Computed values

When Fe2MnSnN (P4/mmm) is calculated with DFT-LDA (remark: doubtful), the E_f is -0.36 eV atom⁻¹.
When intermetallic CaRhPtGa2 (P4/nmm) is calculated with DFT (PBEsol), the E_f is -0.80 eV atom⁻¹.
When intermetallic Ca6Cu2Au (P-31m) is calculated with PET-MAD-S 1.6 (machine-learned potential), the E_f is -0.14 eV atom⁻¹.
When Mo2Co3Si4 (Imm2) is calculated with SevenNet-0 (machine-learned potential), the E_f is -0.35 eV atom⁻¹.